crystal & case & method & remark & principal ¹¹B hyperfine value (smallest in size) [MHz] & principal ¹¹B hyperfine value (middle in size) [MHz] & principal ¹¹B hyperfine value (largest in size) [MHz] & core-polarization part of the isotropic ¹¹B hyperfine coupling [MHz] \\
\hline
h-BN & defect pair of a C-for-B substitution and a B vacancy (C_B–V_B), at the measured lattice, charge -1, spin 1/2, about Cs symmetry, nucleus: B with 3 N at 1.38 to 1.47 Å, 2.86 Å from the atom with the most spin & hybrid DFT (HSE06) & in a test radical the isotropic part was over 25% off the all-electron value & -2.32 & -10.1 & -13.9 & 1.70 \\